First-principles data

Within MGGAC, Ta substituting for Mo in a sheet of MoTe2 (1 in 12) is found to have a vacuum work function of 5.43 eV.
Within PBEsol+DMFT, the (110) face of Zr<sub>3</sub>Fe<sub>2</sub>Ir [P4/mmm] (9.0-Å-thick slab) is found to have a maximum long-time d-shell magnetic moment in the paramagnetic phase of 0.929 Bohr magnetons, a max. instantaneous d moment of 1.990 Bohr magnetons and a quasi-particle mass in units of the bare band mass of 1.784.
The (001) face of Ti<sub>2</sub>TaNb<sub>3</sub> [P-1] (13.8-Å-thick slab) was studied in r²SCAN-L, where its vacuum work function equals 4.59 eV.
Within r²SCAN, K<sub>4</sub>LiAg<sub>3</sub>Ti<sub>2</sub>S<sub>8</sub> [P1] is found to have a volume per atom of 24.8 Å^3/atom.
The (010) surface of GaAl3N2P2 [Cm] (6.9 Å film) was studied in r²SCAN, where its IP equals 5.46 eV.
The (010) surface of Pt2AuZn6 [C2/m] (7.6 Å film) was studied in r²SCAN+SOC (remark: doubtful: it includes the strain energy of another functional's geometry), where its surface energy equals 1.36 J m⁻².
Within GGA-PBEsol, CaCuZnAl [R3m] is found to have a density of states within about 0.4 eV of the Fermi energy of 0.424 states/eV per atom.
The (010) surface of La2RhSn4 [Amm2] (9.2 Å film) was studied in HSE, where its density of states within about 0.2 eV of the Fermi energy equals 0.413 states/eV per atom.
Within HSE, the (100) face of Hg<sub>2</sub>SeTe [Pmn2<sub>1</sub>] (13.4-Å-thick slab) is found to have an electron affinity (EA) of 4.46 eV.
Within DFT-LDA, an In<sub>Si</sub> center (site 2 of 5) in Ge<sub>6</sub>Si<sub>5</sub>C [Pmm2] (on 1 of 20 sublattice sites) is found to have a density of states within about 0.4 eV of the Fermi energy of 0.105 states/eV per atom.
Within r²SCAN+D3(BJ), an atomically thin sheet of TaMo3ReS10 [Cm] (number of layers: 2) (remark: doubtful) is found to have an electron affinity (EA) of 4.86 eV.
Within GGA-PBEsol, Sc2In2AlGa2N7 [Cm] (remark: doubtful) is found to have a hole effective mass (harmonic mean over directions) of 0.905 mₑ.
Within HSE, the (100) face of CuInTe<sub>2</sub> [Pmn2<sub>1</sub>] (6.6-Å-thick slab) is found to have a calculated smallest valence-to-conduction band gap at the same k-point of 1.176 eV. As measured, bulk CuInTe2 (chalcopyrite, I-42d) has a band gap of 0.96 eV (300 K).
Cu substituting for In in Bi2Te3-type In2Te3 [R-3m] (1 in 14) was studied in rVV10, where its density of states within about 0.4 eV of the Fermi energy equals 0.496 states/eV per atom.
A neutral O vacancy in LaGaOSe2 [Pca21] (40-atom cell) was studied in GGA-PBEsol, where its calculated largest energy gap near the Fermi level equals 0.650 eV and its calculated energy separation between the highest filled and lowest empty states equals 0.182 eV.
Within HSE, the (11-20) face of Au<sub>3</sub>Sb<sub>2</sub> [R-3m] (7.9-Å-thick slab) is found to have a vacuum work function of 4.74 eV.
Within HSE, a Hf<sub>Sc</sub> center in ScRhCu<sub>4</sub> [F-43m] (on 1 of 4 sublattice sites) is found to have an energy of substitution of 0.16 eV.
Sc<sub>2</sub>InSe [P6<sub>3</sub>/mmc] was studied in PET-OMAD-S (machine-learned potential), where its lowest ω<sub>opt</sub>(Γ) (< 0 if imaginary) equals 62.56 cm-1.
Within DFT-LDA, Ta<sub>7</sub>BiGa<sub>4</sub>C<sub>4</sub> [P-3m1] (two widely spaced dopants) is found to have a density of states within about 0.4 eV of the Fermi energy of 0.404 states/eV per atom.
Within GGA-PBEsol, the (100) surface of Pt2AgB [P21/m] (11.2 Å film) is found to have a vacuum work function of 5.17 eV.
A Bi<sub>S</sub> center (next to 1 Sb) in a sheet of SbS<sub>2</sub> (on 1 of 20 sublattice sites) was studied in r²SCAN (remark: doubtful), where its electron affinity (EA) equals 4.55 eV.
YHg<sub>3</sub> [P6<sub>3</sub>/mmc] was studied in r²SCAN, where its lattice constant a equals 6.618 Å and its length of lattice vector c equals 4.930 Å. In the lab, it shows a = 6.528, c = 4.86 Å (Ni3Sn type).
Within GGA-PBEsol, a neutral Pd vacancy (site 1 of 4) in Nb2Pd9Bi [P4/mmm] (24-atom cell, from the pure elements) is found to have a defect formation enthalpy ΔH<sub>f</sub> of 0.64 eV.
An As<sub>V</sub> center in L10 VIr [P4/mmm] (on 1 of 16 sublattice sites) was studied in r²SCAN, where its density of states within about 0.4 eV of the Fermi energy equals 0.896 states/eV per atom.
Within GGA-PBEsol, the (110) face of WPd<sub>8</sub> [I4/mmm] (11.6-Å-thick slab) is found to have a surface energy of 1.79 J m⁻².
A neutral Pd vacancy (site 1 of 3) in Ca2Pd3AuSi4 [P-4m2] (40-atom cell) was studied in GGA-PBEsol, where its density of states within about 0.4 eV of the Fermi energy equals 0.466 states/eV per atom.
Within HSE, the (11-20) surface of V6WO12 [R-3] (8.9 Å film) is found to have an electron affinity (EA) of 2.69 eV.
Within MACE-MPA-0 (machine-learned potential), a neutral Fe vacancy in Fe2Pt4Ni3 [C2/m] (36-atom cell, from the pure elements) is found to have a defect formation enthalpy ΔH<sub>f</sub> of 1.79 eV.
The (100) face of MgBi<sub>2</sub> [C2/m] (10.2-Å-thick slab) was studied in HSE (remark: doubtful: it includes the strain energy of another functional's geometry), where its surface energy equals 0.34 J m⁻².
Within GGA-PBEsol, Ti<sub>2</sub>N<sub>2</sub>O [Cmc2<sub>1</sub>] is found to have a K<sub>0</sub> of 103 GPa.
Within r²SCAN, Au substituting for Sn in ilmenite-type ZnSnO3 [R-3] (1 in 8) is found to have a lattice constant a of 5.310 Å, a length of lattice vector c of 14.07 Å, a mean distance between the dopant and its 6 nearest neighbours of 2.115 Å and a change in cell volume per atom of 0.182 %.
The (010) surface of Mn2GeO4 [Pbam] (4.6 Å film) was studied in GGA-PBEsol (remark: not the ground state), where its vacuum work function equals 3.76 eV.